Calculated properties

1. (001) D022 TiAl3 surface: r²SCAN surface energy σ 1.95 J/m^2
2. (13-2) Tl5Cu4Sc10S20 surface (No. 2): r2SCAN+rVV10 vacuum work function 5.05 eV
3. V14Cd3C7 (No. 160): r²SCAN volume per atom 11.9 Å³/atom
4. In15Mo8SbO48 (No. 35): r2SCANh formation energy from the elements -1.88 eV atom⁻¹
5. alpha-PtO2 (P-3m1): r2SCAN+rVV10 density ρ 11.10 g cm⁻³, energy relative to the most stable decomposition products 69 meV per atom, cohesive energy per atom 4.54 eV atom⁻¹; vs experiment: density = 10.2 g/cm³
6. Ba2HfO4 (I4/mmm): DD-RSH-CAM with spin-orbit coupling theoretical Eg^dir − Eg (DD-RSH-CAM) 0.13 eV
7. Zr2GePS2 (No. 115): r²SCAN modulus of elasticity in shear 61 GPa, tensile modulus 158 GPa
8. Ni5Pt3 (No. 65): r²SCAN density ρ 14.55 g cm⁻³, energy relative to the most stable decomposition products 14 meV per atom, cohesive energy per atom 5.11 eV atom⁻¹, density of states at the Fermi level 1.23 per eV per atom
9. (20-1) Tl2LaP2S7 surface (No. 12): HSE06, with the vacuum from r2SCAN+rVV10 HSE06 ionization potential of the most stable surface 6.03 eV
10. V2WO6 (P42/mnm): r2SCAN+U bulk elastic modulus 226 GPa
11. La2ZnO4 (P42/ncm): DD-r2SCANH with spin-orbit coupling theoretical bandgap energy 3.82 eV
12. Ba2InPaO6 (R-3), K on Ba's site: r2SCAN, against HSE06's band edges EC − ED 4.92 eV, depth of the impurity acceptor level above the top of the valence band 0.28 eV, depth ΔE of the deepest defect level from the closer of Ec and Ev 0.28 eV